r2SCAN+U run on BaMgMnF7 (P21/c) finished: nearest-neighbour bond length d(Mn–F) = 1.81 Å, nearest-neighbour bond length d(Mg–F) = 1.89 Å, nearest-neighbour bond length d(Ba–F) = 2.59 Å
DFT-r2SCAN run on Rb2U3ZrO12 (R-3m) finished: nearest-neighbour bond length d(U–O) = 2.00 Å, nearest-neighbour bond length d(Zr–O) = 2.09 Å, nearest-neighbour bond length d(Rb–O) = 3.41 Å
DFT-r2SCAN run on orthorhombic PdCuSbS3 (P212121, orthorhombic) finished: nearest-neighbour bond length d(Cu–S) = 2.27 Å, nearest-neighbour bond length d(Pd–S) = 2.33 Å, nearest-neighbour bond length d(Sb–S) = 2.52 Å
DFT-r2SCAN run on FeCo5Ni2 (I4/mmm) finished: Co–Co nearest-neighbor distance = 2.46 Å, nearest-neighbour bond length d(Fe–Co) = 2.46 Å, Ni–Ni nearest-neighbor distance = 2.46 Å
DFT-r2SCAN run on tetragonal AlZnPt2Y (I-4m2, tetragonal) finished: nearest-neighbour bond length d(Pt–Al) = 2.55 Å, nearest-neighbour bond length d(Pt–Zn) = 2.55 Å, nearest-neighbour bond length d(Y–Pt) = 3.07 Å
DFT-r2SCAN run on orthorhombic Sn4Pd4Ca3 (Immm, orthorhombic) finished: nearest-neighbour bond length d(Pd–Sn) = 2.63 Å, nearest-neighbour bond length d(Ca–Sn) = 3.26 Å, nearest-neighbour bond length d(Ca–Pd) = 3.32 Å
r2SCAN+rVV10 run on PtIrTe3 (R-3m) finished: nearest-neighbour bond length d(Pt–Te) = 2.60 Å, nearest-neighbour bond length d(Ir–Te) = 2.65 Å
DFT-r2SCAN run on hexagonal IrMgGe (P-62m, hexagonal) finished: nearest-neighbour bond length d(Ir–Ge) = 2.50 Å, nearest-neighbour bond length d(Mg–Ge) = 2.71 Å
DFT-r2SCAN run on orthorhombic RhNi2Ba (Pmmn, orthorhombic) finished: nearest-neighbour bond length d(Ni–Rh) = 2.40 Å, nearest-neighbour bond length d(Ba–Ni) = 3.00 Å
DFT-r2SCAN run on full-Heusler GaNbNi2 finished: nearest-neighbour bond length d(Ni–Ga) = 2.57 Å, nearest-neighbour bond length d(Ni–Nb) = 2.57 Å
DFT-r2SCAN run on rhombohedral ZrSc3Li3Se8 (R-3m, rhombohedral) finished: nearest-neighbour bond length d(Zr–Se) = 2.70 Å, nearest-neighbour bond length d(Sc–Se) = 2.71 Å, nearest-neighbour bond length d(Li–Se) = 2.78 Å
DFT-r2SCAN run on monoclinic Zr2MgF10 (C2/c, monoclinic) finished: nearest-neighbour bond length d(Mg–F) = 1.93 Å, nearest-neighbour bond length d(Zr–F) = 1.99 Å
DFT-r2SCAN run on orthorhombic Al8Au5La2Si2 (Cmmm, orthorhombic) finished: Si–Si nearest-neighbor distance = 2.45 Å, nearest-neighbour bond length d(Au–Si) = 2.49 Å, nearest-neighbour bond length d(Au–Al) = 2.59 Å, nearest-neighbour bond length d(La–Si) = 3.21 Å
DFT-r2SCAN run on Cr3Ni2Rh6 (P-1) finished: nearest-neighbour bond length d(Ni–Rh) = 2.56 Å, nearest-neighbour bond length d(Cr–Rh) = 2.57 Å, nearest-neighbour bond length d(Cr–Ni) = 2.62 Å, Rh–Rh nearest-neighbor distance = 2.62 Å
DFT-r2SCAN run on GdBi2O4F (P4/mmm) finished: nearest-neighbour bond length d(Bi–O) = 2.22 Å, nearest-neighbour bond length d(Gd–O) = 2.39 Å, nearest-neighbour bond length d(Bi–F) = 3.22 Å
DFT-r2SCAN run on tetragonal RhMgSc (I4mm, tetragonal) finished: nearest-neighbour bond length d(Sc–Rh) = 2.69 Å, nearest-neighbour bond length d(Mg–Rh) = 2.76 Å
DFT-r2SCAN run on rhombohedral Bi2PbCaO6 (R3, rhombohedral) finished: nearest-neighbour bond length d(Pb–O) = 2.14 Å, nearest-neighbour bond length d(Bi–O) = 2.23 Å, nearest-neighbour bond length d(Ca–O) = 2.29 Å
r2SCAN+rVV10 run on In2Sn2Bi (P-3m1) finished: nearest-neighbour bond length d(In–Sn) = 3.32 Å, Bi–Bi nearest-neighbor distance = 3.40 Å
DFT-r2SCAN run on Ni5RuZn6 (Cmmm) finished: nearest-neighbour bond length d(Ni–Zn) = 2.44 Å, nearest-neighbour bond length d(Ru–Zn) = 2.52 Å
DFT-r2SCAN run on K2H2P2O6·2H2O (P21/c) finished: nearest-neighbour bond length d(H–O) = 0.97 Å, nearest-neighbour bond length d(P–O) = 1.50 Å, nearest-neighbour bond length d(K–O) = 2.78 Å
DFT-r2SCAN run on orthorhombic Ta2PbCs2O7 (Imm2, orthorhombic) finished: nearest-neighbour bond length d(Ta–O) = 1.84 Å, nearest-neighbour bond length d(Pb–O) = 2.53 Å, nearest-neighbour bond length d(Cs–O) = 2.91 Å
r2SCAN+rVV10 run on monoclinic Sn2Cs2Se5 (C2/c, monoclinic) finished: nearest-neighbour bond length d(Sn–Se) = 2.56 Å, nearest-neighbour bond length d(Cs–Se) = 3.50 Å
DFT-r2SCAN run on trigonal Fe8Ta3Mg (P3m1, trigonal) finished: Fe–Fe nearest-neighbor distance = 2.39 Å, nearest-neighbour bond length d(Ta–Fe) = 2.81 Å, nearest-neighbour bond length d(Mg–Fe) = 2.84 Å
r2SCAN+rVV10 run on triclinic C13H20ClN3O2 (P-1, triclinic) finished: nearest-neighbour bond length d(H–N) = 1.01 Å, nearest-neighbour bond length d(C–H) = 1.08 Å, nearest-neighbour bond length d(C–O) = 1.23 Å, nearest-neighbour bond length d(C–N) = 1.32 Å, C–C nearest-neighbor distance = 1.38 Å, nearest-neighbour bond length d(H–Cl) = 2.12 Å
DFT-r2SCAN run on tetragonal NiFeCaSi2 (I-4m2, tetragonal) finished: nearest-neighbour bond length d(Fe–Si) = 2.30 Å, nearest-neighbour bond length d(Ni–Si) = 2.30 Å, nearest-neighbour bond length d(Ca–Si) = 3.09 Å
r2SCAN+rVV10 run on monoclinic AlSb3Se6 (P21/m, monoclinic) finished: nearest-neighbour bond length d(Al–Se) = 2.45 Å, nearest-neighbour bond length d(Sb–Se) = 2.63 Å
DFT-r2SCAN run on orthorhombic CuTi3N (Cmcm, orthorhombic) finished: nearest-neighbour bond length d(Ti–N) = 2.06 Å, nearest-neighbour bond length d(Ti–Cu) = 2.58 Å
DFT-r2SCAN run on monoclinic Zn2CaRb2O4 (C2/m, monoclinic) finished: nearest-neighbour bond length d(Zn–O) = 1.90 Å, nearest-neighbour bond length d(Ca–O) = 2.35 Å, nearest-neighbour bond length d(Rb–O) = 2.99 Å
r2SCAN+rVV10 run on tetragonal BiBa4Te2 (I41/amd, tetragonal) finished: nearest-neighbour bond length d(Ba–Te) = 3.41 Å, nearest-neighbour bond length d(Ba–Bi) = 3.51 Å
DFT-r2SCAN run on monoclinic FeHf2P (P21/m, monoclinic) finished: nearest-neighbour bond length d(Fe–P) = 2.32 Å, nearest-neighbour bond length d(Hf–Fe) = 2.64 Å
DFT-r2SCAN run on Pd5In (P-62m) finished: Pd–Pd nearest-neighbor distance = 2.78 Å, nearest-neighbour bond length d(Pd–In) = 2.80 Å
DFT-r2SCAN run on TbNi10Si2 (P4/nmm) finished: nearest-neighbour bond length d(Ni–Si) = 2.29 Å, Ni–Ni nearest-neighbor distance = 2.37 Å, nearest-neighbour bond length d(Tb–Ni) = 2.86 Å